Simulation summary

According to r²SCAN+rVV10, Cs2Ge2O3 [R-3m] has a cell volume per atom of 23 Å3/atom.

At the HSE06+D3(BJ) level, Sn3HfS3Se5 [P3m1] shows a cell volume per atom of 23 Å3/atom.

According to vdW-DF, NbTe2H [R3m] has a cell volume per atom of 23 Å3/atom.

At the r2SCAN level, HgTa8 [I4/mmm] shows a cell volume per atom of 18 Å3/atom.

At the r2SCAN level, MgCs2I4 [I4/mmm] shows a cell volume per atom of 47 Å3/atom.

At the PBEsol level, τ-MnAl [P4/mmm] (-0.8% biaxial strain in the (110) plane) shows a cell volume per atom of 13 Å3/atom.

At the PET-OMAD-S (machine-learned potential) level, WTiTa2Si4 [Pmm2] shows a cell volume per atom of 15 Å3/atom.

At the r2SCAN level, AuNaK2O [P4/mmm] shows a cell volume per atom of 25 Å3/atom.

According to PBEsol, NiRuBaAs2 [I-4m2] has a cell volume per atom of 20 Å3/atom.

At the PBEsol level, Al6N5As [P31m] shows a cell volume per atom of 12 Å3/atom.

According to GAM, ordered Ga2Si0.5Ge0.5S [I-4] has a cell volume per atom of 24 Å3/atom.

According to PET-OMat-S (machine-learned potential), V3WSi3Ge [Pm] has a cell volume per atom of 14 Å3/atom.

At the r²SCAN+SOC level, GaOsMoLi [F-43m] shows a cell volume per atom of 14 Å3/atom.

At the PET-OMAD-S (machine-learned potential) level, BiSn3SbSe6 [P312] shows a cell volume per atom of 28 Å3/atom.

At the r²SCAN+rVV10 level, Zr3C [Immm] shows a cell volume per atom of 19 Å3/atom.

According to AM05, AlAgZr [P-6m2] has a cell volume per atom of 18 Å3/atom.